| Crystal | Case | Method | Calculated widest gap in the density of states around EF [eV] | Calculated occupied-unoccupied gap [eV] |
|---|---|---|---|---|
| thortveitite-type YDS | W dopant on an Y site (W_{Y}), on 1 of 6 sublattice sites | r2SCAN+rVV10 | 3.272 | 1.842 |